Simulation summary

DFT (PBE) gives Pb<sub>2</sub>BiAsO<sub>6</sub> (P4/mmm) a calculated band gap of 0.00 eV.